With r2SCAN+rVV10, we obtain for Cs₃Li₂PuBr₉ (P3̄m1) a CBM effective mass of 30.00 m0.